optB88-vdW//rev-vdW-DF2 predicts that BH2N(CH3)2(a) → BHN(CH3)2(a) + H(a) on the Mo(321) facet (remark: not checked against measurements) has an energy change of the surface reaction, each species adsorbed on its own of -0.38 eV. optB88-vdW//rev-vdW-DF2 gives the reaction Ru(C6H6)* + O* → Ru* + cyclo[CH(O)CHCHCHCHCH]* on Ru(10-15) (remark: this method puts whole depositions too far uphill) an energy change of the surface reaction, each species adsorbed on its own of 1.60 eV.